The point defect Sr_Ba in Ba2CaF6 (barium calcium fluoride) (Immm, #71) (1 in 8) was studied in DFT-PBEsol, where its substitution energy E_sub equals -0.16 eV.
Within DFT-r2SCAN, Ti substituting for Ta (site 1 of 2) in Ta3V2CN4 (P-6m2) (1 in 12) is found to have a length of lattice vector a of 2.888 Å, a unit cell dimension c of 13.87 Å, an average distance from the impurity site to the 6 nearest atoms of 2.186 Å and a change in cell volume per atom of -0.586 %.
Within DFT-PBEsol, intermetallic Zr3Ti2Ir3 (P6_3/mcm, #193) is found to have a density of states within about 0.4 eV of the Fermi energy of 0.968 states/eV per atom.
intermetallic LuIrAl(10-10) surface (P-62m, #189) (12.0 Å film) was studied in DFT-HSE06, where its electron work function equals 3.14 eV.
Within DFT-PBEsol, Ca2V2O7 (C2/m) is found to have a static εr of 9.6.
P substituting for Se in Ag2CdSnS2Se2 (C2) (1 in 8) was studied in DFT-r2SCAN, where its length of lattice vector a equals 13.50 Å, its b equals 5.817 Å, its unit cell dimension c equals 5.839 Å, its average distance from the impurity site to the 4 nearest atoms equals 2.459 Å and its change in cell volume per atom equals -1.098 %.
intermetallic AuCuSn2 (P-1, #2) was studied in DFT-PBEsol, where its density of states within about 0.4 eV of the Fermi energy equals 0.342 states/eV per atom.
TiZr3S4Se4 (Cm, #8) was studied in optB86b-vdW (remark: doubtful: it includes the strain energy of another functional's geometry), where its formation energy from the elements equals -1.47 eV atom⁻¹.
Within DFT-HSE06, intermetallic MgPt2Al(110) surface (P4/mmm, #123) (8.2 Å film) is found to have an electron work function of 4.49 eV.
The neutral point defect V_Te in W3TaSe6Te2 (P-6m2, #187) (36-atom cell) was studied in rev-vdW-DF2, where its density of states within about 0.4 eV of the Fermi energy equals 0.234 states/eV per atom.
In experiments on InSb (F-43m), the longitudinal speed of sound is 3.59 km/s (293 K), the transverse speed of sound is 1.91 km/s (293 K) and the Debye temperature is 206 K (zinc blende, average value). indium monoantimonide (InSb) was studied in MACE-MPA-0 (machine-learned potential), where its longitudinal acoustic velocity (polycrystalline average) equals 3.397 km s⁻¹, its aggregate shear-wave velocity VS equals 1.763 km s⁻¹ and its Debye temperature derived from elastic moduli equals 177.7 K.
TaNbW4Mo10 (P4/mmm) was studied in DFT-HSE06, where its formation energy from the elements equals -0.08 eV atom⁻¹.
The neutral point defect V_I in Mn2Cl2BrI (Cm, #8) (24-atom cell) was studied in DFT-r2SCAN, where its net spin magnetic moment per cell equals 1 Bohr magnetons and its largest local spin magnetic moment μ_spin equals 4.581 Bohr magnetons.
Within DFT (LDA), a neutral H interstitial in KH (Fm-3m) (32-atom cell) is found to have a net spin magnetic moment per cell of 1 Bohr magnetons and a largest local spin magnetic moment μ_spin of 0.276 Bohr magnetons.
SnHgAg2STe3 (Cm, #8) was studied in DFT-r2SCAN, where its length of lattice vector a equals 8.811 Å, its b equals 9.010 Å and its unit cell dimension c equals 7.679 Å.
ordered MgSe0.5Te0.5 (P4/mmm, #123) was studied in SG4, where its calculated largest eigenvalue gap in the neighborhood of the Fermi level equals 0.672 eV and its calculated energy gap between occupied and unoccupied states equals 0.672 eV.
Pd substituting for Ni in CaYNi4Si4 (Cmmm) (1 in 12) was studied in HLE17, where its density of states within about 0.4 eV of the Fermi energy equals 0.560 states/eV per atom.
Within HISS, a (11-20) slab of La3Bi2S (lanthanum bismuth sulfide) (P-3m1, #164) (8.9 Å film) (remark: doubtful) is found to have an electron work function of 3.24 eV.
Within DFT-PBEsol, intermetallic Nb2MoGa2(101) surface (P4/mbm, #127) (7.8 Å film) is found to have a density of states within about 0.2 eV of the Fermi energy of 0.600 states/eV per atom.
Y2PSe (Cmcm) was studied in DFT-PBEsol, where its density of states within about 0.4 eV of the Fermi energy equals 0.366 states/eV per atom.
Experimentally, BaZrO3 (cubic perovskite, Pm-3m) has a band gap of 5.3 eV. Within HISS, BaZrO3 (I4/mcm) is found to have a calculated largest eigenvalue gap in the neighborhood of the Fermi level of 5.513 eV and a calculated energy gap between occupied and unoccupied states of 5.513 eV.
TaHf3S2Se6 (P2/m, #10) was studied in DFT-r2SCAN, where its density of states within about 0.4 eV of the Fermi energy equals 0.295 states/eV per atom.
When undoped Ba3V2O8 (rhombohedral, R-3m) is measured, the optical gap is 4.0 eV (fundamental absorption boundary, optical absorption). The point defect P_O (5-fold site) in gurimite (barium orthovanadate) (12.5% P) was studied in DFT-HSE06, where its calculated largest eigenvalue gap in the neighborhood of the Fermi level equals 1.435 eV, its calculated energy gap between occupied and unoccupied states equals 1.158 eV, its net spin magnetic moment per cell equals 1 Bohr magnetons and its largest local spin magnetic moment μ_spin equals 0.436 Bohr magnetons.
MgCdZnSe3 (P63mc) was studied in HISS, where its calculated Eg (direct) equals 2.498 eV and its direction-averaged hole mass mh (harmonic mean) equals 0.531 m_0.
A freestanding sheet of TaTe4I (P-1, #2) (2 layers) was studied in r2SCAN+rVV10, where its electron affinity equals 4.62 eV.
A (11-20) slab of magnesium hexafluorostannate (MgSnF6) (R-3, #148) (5.3 Å film) was studied in DFT-r2SCAN (remark: doubtful: the cells may differ in a second way, such as a distortion that only some of them made, so their differences needn't come from the stated change), where its calculated Eg (direct) equals 6.120 eV.
ordered AlAs0.75Sb0.25 (Amm2, #38) was studied in SCAN+rVV10, where its calculated largest eigenvalue gap in the neighborhood of the Fermi level equals 1.168 eV and its calculated energy gap between occupied and unoccupied states equals 1.168 eV.
Sc4Te3SeCl4 (Fmm2, #42) was studied in r2SCAN+D3(BJ), where its effective mass of electrons equals 1.26 m_0.
Within DFT-r2SCAN, a (100) slab of Y5PtSe4 (yttrium platinum selenide) (I4/mmm, #139) (4.0 Å film) is found to have an average nearest-neighbor distance of 2.749 Å, a vertical distance between the film's topmost and bottommost nuclei of 2.539 Å and a smallest interatomic separation of 2.645 Å.
Within SevenNet-l3i5 (machine-learned potential), USbS(100) surface (P4/nmm, #129) (10.0 Å film) is found to have a surface energy of 0.64 J/m^2.
Within DFT-PBEsol, a (010) slab of PtNi3Si4 (platinum nickel silicide) (P2_1/m, #11) (8.5 Å film) is found to have a density of states within about 0.2 eV of the Fermi energy of 0.323 states/eV per atom.
The point defect Sn_In (next to 4 Sb) in In3NSb2 (I-4m2, #119) (1 in 15) was studied in v2-sregTM, where its density of states within about 0.4 eV of the Fermi energy equals 0.223 states/eV per atom.